Simulation summary

compound; symmetry; case; theory; remark; result
GeSi7; Pmma; neutral Ge-on-Si antisite (site 2 of 5), 32-atom cell; GW (G₀W₀@PBE); -; "calculated largest energy gap near the Fermi level 0.924 eV; calculated gap between the highest occupied and lowest unoccupied levels 0.924 eV"
Nb2Ti3C5; C2/m; (110) surface, 8.7 Å film; HSE06; -; density of electronic states g(E) within roughly 0.2 eV on either side of the Fermi level 0.260 states/eV per atom
orthorhombic AgMnSnSe₄; Imma; nickel-on-silver substitution, substitution level 1/4; PBEsol; doubtful; "unit-cell edge length a 7.462 Å; lattice parameter b 7.729 Å; cell parameter along the c axis 10.84 Å; average distance from the impurity site to the 4 nearest atoms 2.349 Å; relative change in volume per atom -2.411 %"
orthorhombic CdHgOSe; Pca2₁; (100) slab, 6.7 Å thick layer; r2SCAN; -; specific surface energy 0.34 J/m^2
tetragonal TaPd₆Al; P4/mmm; -; PET-OMat-S (machine-learned potential); -; volume 15.2 Å³/atom
NaCuF3; Pnma; (001) surface, 10.7 Å film; SOGGA; doubtful; VBM depth below vacuum 5.87 eV
tetragonal TaCo₂Al₅; I4/mmm; (100) slab, 3.9 Å thick layer; HSE06; doubtful; work function 4.41 eV
trigonal Ge₆SSe₄Te; P3m1; neutral selenium antisite on the germanium site (site 6 of 6), pure-element reservoirs, 48-atom supercell; PBEsol; doubtful; formation energy E_f 1.64 eV